Calculated properties

[DFT (PBEsol)] ordered Sn0.4Ge0.6 (space group #8): density of states within about 0.4 eV of the Fermi energy = 0.100 states/eV per atom
[DFT (PBEsol)] TiV2C3 (space group #71): density of states within about 0.4 eV of the Fermi energy = 0.433 states/eV per atom, Drude ħω_p (rms average over x, y and z) = 5.032 eV, direction-averaged ρλ = 9.141 10⁻¹⁶ Ω m², mixing enthalpy with respect to Fm-3m TiC and Fm-3m VC = -1.877 meV/atom